Cs2Rb2Se (P-42m); PBEsol; calculated band gap 0.0 eV
BeSnP2 (I-42d, no. 122); HSE06; calculated band gap 1.6 eV
BeZn3Al4Sb4Te4 (R3m); HSE06; calculated band gap 2.1 eV
ZrMo6S8 (P-1, no. 2); HSE06; calculated band gap 0.9 eV
BeGaNS (R3m, no. 160); HSEsol; calculated band gap 1.0 eV
Sr2YBiO6 (P21/c); an optimally tuned hybrid with spin-orbit coupling; calculated band gap 4.5 eV
CaMg2Sb2 (P-3m1, no. 164); HSE06; calculated band gap 1.3 eV
Ba2SrAu2Al2O5 (P1); G0W0 with spin-orbit coupling; calculated band gap 3.1 eV
YGaTe2 (R-3m, no. 166); HSE06; calculated band gap 0.2 eV
Lu3BiMo2O12 (P2/c); r2SCAN+U; calculated band gap 2.3 eV
Fr2SiO3 (C2/m, no. 12); PBEsol; calculated band gap 3.3 eV
chromium difluoride (P42/mnm, no. 136); HSE06; calculated band gap 3.9 eV